Calculated properties

1. non-crystalline InGaZnO4 formed by cooling at 270 kelvin per picosecond, Ga atom (with a share of the trapped electrons; neighbours O at 1.89, 1.93 and 1.98 Å; nearest metal Zn at 2.56 Å; 1.68 Å from the defect) at an O vacancy (charge 0; the missing O was bonded to 1 In, 1 Ga and 2 Zn; nearest metals Zn at 1.7 Å, Zn at 1.7 Å, Ga at 1.7 Å, In at 2.4 Å and In at 3.4 Å): r2SCAN (remark: a learned potential made the glass; includes a lasting rearrangement of the glass) gain ΔNs in sphere-integrated s-state occupation, referenced to the same atom in the defect-free system 0.10
2. Si(001)-(2×1):H surface with SB steps of the rebonded type, bare only at the reaction site, reaction GeH4(g) → GeH3* + H* (dissociative adsorption; GeH3 goes to the Ge atom and H to the Si atom) at two neighbouring rebonded atoms at a step's foot (bare Si and bare Ge), 4.73 nm² cell: HSE06-D3(BJ)//r2SCAN+rVV10 (remark: not checked against measurements) pre-reaction adsorption energy, negative when bound -0.48 eV, product energy referenced to the separated reactants -2.53 eV
3. polar orthorhombic (Pca21) HfO2 with Ca on 3.12% of the cation sites and compensating vacancies on 1.56% of the O sites, (001) film at +1% biaxial strain, one quasi-random Hf31CaO63 cell, single domain, axis 1 the long one and 3 along the polarization as counted from fluorite: LDA (remark: not checked against measurements) C11 375 GPa, C22 392 GPa, C33 376 GPa, C23 127 GPa, C13 120 GPa, C12 142 GPa
4. amorphous In-Zn oxide (In:Zn = 1:3), O atom (bonded to 3 In and 1 Zn; 3.90 Å from the defect) at interstitial H (charge +1; as a hydroxyl; nearest metals Zn at 2.5 Å, In at 2.6 Å, Zn at 2.6 Å, Zn at 2.6 Å and Zn at 2.6 Å): LAK on r2SCAN geometries (remark: such values missed their lab check; a learned potential made the glass; the sign means little, as η is near 1) ¹⁷O QCC (C_Q) -1.75 MHz
5. reaction Ti(CH3CH(CH3)O)3(CH3C(CH3)O)* → Ti(CH3CH(CH3)O)3* + CH3C(CH3)O* on Si-terminated C54-TiSi2(111): rev-vdW-DF2 d(Ti–O) at the transition state for the bond being cleaved 2.81 Å, abs(ν_imag) at the TS, rigid slab 47 1/cm, net QTAIM charge on the adsorbate in the transition state -1.03 e, zero-point energy correction to the forward activation energy -0.02 eV
6. reaction 2 Ni(iPr-dad)2(g) + SiCl4(g) → Ni2Si(s) + 4 CH3CN(g) + 10 C2H4(g) + 4 HCN(g) + 2 H2(g) + 4 HCl(g), iPr-dad: 1,4-diisopropyl-1,4-diazabutadiene: RPBE//rev-vdW-DF2 (remark: this method missed its lab check, putting depositions too far uphill) ΔE_elec of reaction 13.21 eV, thermodynamic driving force as ΔG of reaction at 200 °C, each gas at 1 bar -5.45 eV, thermodynamic driving force as ΔG of reaction at 300 °C, each gas at 1 bar -8.85 eV, thermodynamic driving force as ΔG of reaction at 400 °C, each gas at 1 bar -12.23 eV
7. N,N'-dimethyl-2,4-pentanediimine (enamine) adsorbed on α-cristobalite SiO2(101) with 4.9 single silanols per nm², coverage 0.61 per nm², reacted: C7H15N2 (with H from the surface, unbound): HSE06-D3//r2SCAN+rVV10 (remark: the same calculation in r2SCAN+rVV10 missed its lab check; other products may be lower) E_ads for reactive adsorption from the gas phase (negative if exothermic) -1.24 eV
8. hydroxylated monoclinic ZrO2 (-111) surface with a bridging OH density of 4.5 nm⁻², butanal adsorbed, 1.33 nm² cell: transition-state theory on optB88-vdW//r2SCAN+rVV10 (remark: not checked against measurements; includes a rearrangement of the surface) Ea(molecular desorption, 250 °C) in the Arrhenius rate law 1.11 eV, log10 of the rate coefficient for molecular desorption in s⁻¹ at 150 °C 4.7, log10 of the rate coefficient for molecular desorption in s⁻¹ at 250 °C 7.3, log10 of the rate coefficient for molecular desorption in s⁻¹ at 350 °C 9.0, log10 of the rate coefficient for molecular desorption in s⁻¹ at 450 °C 10.2
9. ZrB2 (P6/mmm), AlB2-type structure, in shear on (11-22) along [11-2-3], other stresses relaxed: r2SCAN (remark: past the first instability in r2SCAN) Cauchy shear stress at 21% shear strain 34.7 GPa, Cauchy shear stress at 24.5% shear strain 39.1 GPa, Cauchy shear stress at 28% shear strain 42.9 GPa, Cauchy shear stress at 31.5% shear strain 45.5 GPa, Cauchy shear stress at 35% shear strain 46.5 GPa, Cauchy shear stress at 38.5% shear strain 45.3 GPa
10. C40 niobium disilicide (P6222), r2SCAN structure: HSE06 product of bulk resistivity and electron mean free path for current along a, with constant mean free path 20.2 ×10⁻¹⁶ Ω m², resistivity–mean free path product for transport along c, constant-λ approximation 20.7 ×10⁻¹⁶ Ω m², resistivity scaling figure of merit ρλ (constant-λ approximation, from orientation-averaged σ) 20.4 ×10⁻¹⁶ Ω m²
11. Mo3Al(210) slab (Pm-3n), outer planes as cut: AlMo4/Mo/Al/Mo at depths of 0.0/0.6/1.1/1.7 Å: r2SCAN+rVV10//rev-vdW-DF2 (remark: not checked against measurements) specific surface energy (at mid-range chemical potentials) 3.6 J/m²
12. wurtzite ZnO (P63mc), As on O's site, in the growth that favours it most, with chemical potentials relative to the elements of -0.22 eV for As and -3.06 eV for O: r2SCAN with HSE06 band edges (remark: an unsure finite-size correction; not checked against measurements) energy of formation for net charge +3 with the electron chemical potential at the VBM -0.51 eV